DFT results

## CsAuTeSe2 (space group C2/c)
r2SCAN meta-GGA results
mean interatomic distance between cesium and its 9 nearest neighbouring atoms: 3.836 Å